formula; space group; system; theory; result
kesterite Cu2ZnSnSe4; I-4; -; optB88-vdW; theoretical gap between filled and empty levels 0.038 eV
Cu2ZnGeS3Te; Cm, #8; -; DFT (PBEsol); theoretical gap between filled and empty levels 0.084 eV
tetradymite-type Sb2SeTe2; R-3m; Hg substituting for Sb, 1 in 14; optB88-vdW; theoretical gap between filled and empty levels 0.000 eV
K3Cd3OCl8; P1; far pair; hybrid DFT (HSE06); "theoretical gap between filled and empty levels 2.942 eV; net spin moment of the cell 2 μB; largest spin moment on one atom 0.863 μB"
c-TiS2; -; -; vdW-DF2; theoretical gap between filled and empty levels 0.000 eV
2H-MoSe2; -; Pt_Mo, 1 in 8; optB88-vdW; theoretical gap between filled and empty levels 0.152 eV
Mg2HgZn3S6; Cm; Sb substituting for Zn (site 3 of 3), 1 in 9; GW (G0W0@HSE06); theoretical gap between filled and empty levels 1.549 eV
hexagonal Ge2Bi2Te5; P-3m1, #164; neutral Va_Te (next to 3 Ge), 36-atom cell; SCAN+rVV10; theoretical gap between filled and empty levels 0.000 eV